compound; space group; case; functional; remark; result
orthorhombic titanium monosilicide; Pnma; 0.2 at% Si above stoichiometry; RPBE + dilute-defect thermodynamics; "the same calculation in r2SCAN missed its lab check on diffusion in compounds; a lower path may exist"; "Arrhenius activation energy of Dc for the Si antisite-vacancy pair at 300 °C, including defect formation and migration 2.84 eV; Arrhenius activation energy of Dc for the Ti antisite-vacancy pair at 300 °C, including defect formation and migration 12.14 eV"
tetragonal pentatungsten trisilicide; I4/mcm; 0.2 at% W above stoichiometry; PBEsol + dilute-defect thermodynamics; "the same calculation in r2SCAN missed its lab check on diffusion in compounds; a lower path may exist"; "Arrhenius activation energy of Dc for the Si antisite-vacancy pair at 300 °C, including defect formation and migration 6.29 eV; Arrhenius activation energy of Dc for the W antisite-vacancy pair at 300 °C, including defect formation and migration 4.04 eV; Q_eff (W interstitial, ∥ c, 300 °C), formation plus migration 7.23 eV"
orthorhombic hafnium monosilicide; Pnma; 0.2 at% Hf above stoichiometry; RPBE + dilute-defect thermodynamics; "the same calculation in r2SCAN missed its lab check on diffusion in compounds; a lower path may exist"; "total effective activation energy Qb for diffusion parallel to the b axis by the Si antisite/vacancy defect pair at 300 °C, sum of formation and migration terms 13.22 eV; effective Arrhenius activation energy at 300 °C for interstitial diffusion of Hf along [010], defect formation included 7.28 eV"
Ti5Si3; P63/mcm; 0.2 at.% excess Si; r2SCAN + dilute-defect thermodynamics; "this method missed its lab check on diffusion in compounds; a lower path may exist; uses lower magnetic states in which it wasn't relaxed"; Arrhenius activation energy of Dc for the Si antisite-vacancy pair at 300 °C, including defect formation and migration 4.43 eV